{"formula": "YCaCsBr6", "sg": "P-31c, no. 163", "xc": "r²SCAN+rVV10", "mean Bader charge (Cs) [e]": 0.88, "mean Bader charge (Ca) [e]": 1.56, "mean Bader charge (Y) [e]": 2.10, "mean Bader charge (Br) [e]": -0.76}
{"formula": "Cs2NaScSb2", "sg": "Ibam", "xc": "r²SCAN+rVV10", "mean Bader charge (Cs) [e]": 0.69, "mean Bader charge (Na) [e]": 0.79, "mean Bader charge (Sc) [e]": 1.56, "mean Bader charge (Sb) [e]": -1.87}